DFT results

When the etch step (*O)3SiH + HF(g) + HF(g) → (*O)3SiF + HF(g) + H2(g) (HF replacing H, with a second HF as the proton's relay) on α-cristobalite SiO2(101) with 4.9 Si-H per nm² (1.63 nm² surface cell) is calculated with r²SCAN+rVV10 (remark: charges from the smooth valence density), the q$_{Bader}$(reacting Si) at the TS is 3.19 e.